First-principles data

AuKO2 [Cmcm], +0.75% biaxial strain in the (001) plane | optPBE-vdW | theoretical smallest direct gap: 1.750 eV